Simulation summary

Q: What does HSE06 give for K$_4$Pd$_2$S$_5$O (space group Cm)?
A: The maximum zone-centre vibrational frequency of the computational cell is 385.4 cm-1 and the enthalpy of mixing ΔH$_{mix}$ from the C2/m end members K$_2$PdO$_3$ and K$_2$PdS$_3$ is 40.62 meV/atom.